According to r2SCAN+U, VWO4 (space group C2/m) has a density of 6.49 g/cm³ and an energy above competing phases of 75 meV/atom. At the rev-vdW-DF2 level, HgSbP (space group R3m) shows a density of 6.98 g/cm³, an energy above competing phases of 111 meV/atom and a states at Fermi level of 0.14 per eV per atom. According to r2SCAN, TaNiPt2 (space group I4/mmm) has a density of 18.08 g/cm³, an energy above competing phases of 13 meV/atom, a cohesive energy of 6.65 eV/atom and a states at Fermi level of 0.39 per eV per atom. At the r2SCAN level, La2LuSe3 (space group P-3m1) shows a density of 7.28 g/cm³, an energy above competing phases of 10 meV/atom, a cohesive energy of 5.39 eV/atom and a states at Fermi level of 0.53 per eV per atom. According to r2SCAN+rVV10, La4HgTe3 (space group Pm-3m) has a density of 7.03 g/cm³, an energy above competing phases of 2 meV/atom, a cohesive energy of 4.65 eV/atom and a states at Fermi level of 0.65 per eV per atom. At the r2SCAN level, Ca2Au3In4Si2 (space group Cmmm) shows a density of 7.87 g/cm³, an energy above competing phases of 39 meV/atom, a cohesive energy of 3.53 eV/atom and a states at Fermi level of 0.35 per eV per atom. At the r2SCAN level, Y3IrO (space group Cmcm) shows a density of 7.76 g/cm³, an energy above competing phases of 82 meV/atom, a cohesive energy of 6.15 eV/atom and a states at Fermi level of 0.59 per eV per atom. According to r2SCAN+rVV10, NaIn2Sn3 (space group P-3m1) has a density of 6.54 g/cm³, an energy above competing phases of 100 meV/atom, a cohesive energy of 2.85 eV/atom and a states at Fermi level of 0.46 per eV per atom. According to r2SCAN, Ti3TaC4 (space group Pm-3m) has a density of 7.44 g/cm³, an energy above competing phases of 0 meV/atom, a cohesive energy of 7.51 eV/atom and a states at Fermi level of 0.21 per eV per atom. At the r2SCAN level, RbGeIO6 (space group P312) shows a density of 4.48 g/cm³, an energy above competing phases of 19 meV/atom and a cohesive energy of 3.70 eV/atom. According to r2SCAN+rVV10, BaPo (space group Fm-3m) has a density of 6.29 g/cm³, an energy above competing phases of -279 meV/atom and a cohesive energy of 4.20 eV/atom. Experimentally, it has a density of 6.3 g/cm³ (halite type). According to HSEsol, In2S (space group R-3m) has a density of 6.00 g/cm³ and an energy above competing phases of 114 meV/atom. Experiment gives In2S (phase not stated) a density of 5.9 g/cm³. According to r2SCAN+rVV10, CaCuSeF (space group P4/nmm) has a density of 5.21 g/cm³, an energy above competing phases of 3 meV/atom and a cohesive energy of 4.73 eV/atom. At the r2SCAN+U+rVV10 level, NiRuF6 (space group R-3) shows a density of 4.87 g/cm³ and an energy above competing phases of -33 meV/atom. At the r2SCAN level, Hf6CoBi2 (space group P-62m) shows a density of 13.45 g/cm³, an energy above competing phases of -19 meV/atom, a cohesive energy of 5.54 eV/atom and a states at Fermi level of 0.55 per eV per atom. At the r2SCAN level, V3W5 (space group R-3m) shows a density of 14.97 g/cm³, an energy above competing phases of -2 meV/atom, a cohesive energy of 6.83 eV/atom and a states at Fermi level of 0.50 per eV per atom. At the r2SCAN+rVV10 level, HgZnTeSe (space group R3m) shows a density of 6.90 g/cm³, an energy above competing phases of 83 meV/atom and a cohesive energy of 2.32 eV/atom. According to r2SCAN, orthorhombic inverse perovskite Ca3SiO (space group Pnma) has a density of 2.63 g/cm³, an energy above competing phases of -26 meV/atom and a cohesive energy of 4.39 eV/atom. At the r2SCAN level, tetragonal CaTiO3 (space group I4/mcm) shows a density of 4.04 g/cm³, an energy above competing phases of 18 meV/atom and a cohesive energy of 6.49 eV/atom. Experimentally, CaTiO3 (perovskite, orthorhombic, Pnma) has a density of 4.01 g/cm³. According to r2SCAN, ZnAs (space group Pbca) has a density of 6.00 g/cm³, an energy above competing phases of 23 meV/atom and a cohesive energy of 2.36 eV/atom. At the r2SCAN level, Al2Si2O7 (space group C2/m) shows a density of 3.43 g/cm³, an energy above competing phases of 81 meV/atom and a cohesive energy of 6.38 eV/atom. In experiments on Al2Si2O7 (metakaolinite), the density is 2.6 g/cm³ (298 K). At the r2SCAN+rVV10 level, chalcopyrite BeSiAs2 (space group I-42d) shows a density of 4.13 g/cm³, an energy above competing phases of -118 meV/atom and a cohesive energy of 4.00 eV/atom. According to r2SCAN, Y2Au2Sn (space group P42/mnm) has a density of 9.82 g/cm³, an energy above competing phases of 40 meV/atom, a cohesive energy of 4.59 eV/atom and a states at Fermi level of 0.33 per eV per atom. According to r2SCAN+D4, α-Bi2O2(SeO3) has a density of 7.54 g/cm³ and an energy above competing phases of -52 meV/atom. At the r2SCAN level, KSi3As3 (space group Pbam) shows a density of 3.23 g/cm³, an energy above competing phases of -53 meV/atom and a cohesive energy of 3.69 eV/atom. At the PBEsol level, L12 NbRu3 shows a density of 11.51 g/cm³, an energy above competing phases of 39 meV/atom and a states at Fermi level of 1.07 per eV per atom. At the r2SCAN level, NaBa3O (space group P6_3/mmc) shows a density of 3.58 g/cm³, an energy above competing phases of 92 meV/atom and a cohesive energy of 3.06 eV/atom. At the r2SCAN level, Pd4GaSn (space group Pnma) shows a density of 10.60 g/cm³, an energy above competing phases of 20 meV/atom, a cohesive energy of 4.32 eV/atom and a states at Fermi level of 0.33 per eV per atom. According to r2SCAN, ErFe6Al6 (space group Immm) has a density of 6.03 g/cm³, an energy above competing phases of -8 meV/atom and a states at Fermi level of 0.46 per eV per atom. According to r2SCAN, MnFe5Al6 (space group C2/m) has a density of 5.42 g/cm³, an energy above competing phases of 64 meV/atom, a cohesive energy of 4.21 eV/atom and a states at Fermi level of 0.48 per eV per atom. According to r2SCAN+rVV10, Li2HgPb (space group Fm-3m) has a density of 9.13 g/cm³, a cohesive energy of 2.10 eV/atom and a states at Fermi level of 0.309 per eV per atom. At the r2SCAN level, V5C2 (space group C2/c) shows a density of 6.25 g/cm³, an energy above competing phases of 42 meV/atom, a cohesive energy of 5.96 eV/atom and a states at Fermi level of 0.39 per eV per atom.